Simulation summary

1. Ca2Cu3NiAs4 (P-4m2), neutral Cu on the Ca site, 30-atom supercell: r2SCAN mean outward shift of the defect site's first shell of neighbours -0.001 Å, largest shift of a host atom 0.096 Å
2. RuPt14Pd (P4/mmm), neutral Pt monovacancy (site 1 of 5), 32-atom supercell: r2SCAN mean outward shift of the defect site's first shell of neighbours -0.067 Å, largest shift of a host atom 0.078 Å
3. Co3Pt13 (Amm2), neutral Pt monovacancy (site 2 of 7), 32-atom supercell: r2SCAN mean outward shift of the defect site's first shell of neighbours -0.064 Å, largest shift of a host atom 0.140 Å
4. CaSiF6 (R-3), neutral Ca vacancy, 32-atom cell: r2SCAN mean outward shift of the defect site's first shell of neighbours 0.082 Å, largest shift of a host atom 0.116 Å